Simulation summary

We ran RPBE//rev-vdW-DF2 on the reaction dmap* → CH3N(CH3)CH2C(CH3)O* + H* on Ni-terminated δ-Ni2Si(100) (axes b < a < c) (dmap: 1-dimethylamino-2-propoxide) and found that its activation barrier from the adsorbed reactant is 1.19 eV.
We ran rev-vdW-DF2 on the reaction CH3CCH* → CH3CC* + H* on N-terminated ε-TaN(10-11) (remark: this method missed its lab check) and found that its activation barrier from the adsorbed reactant is 1.31 eV and its energy of the transition state relative to the gas-phase reactant is -2.22 eV.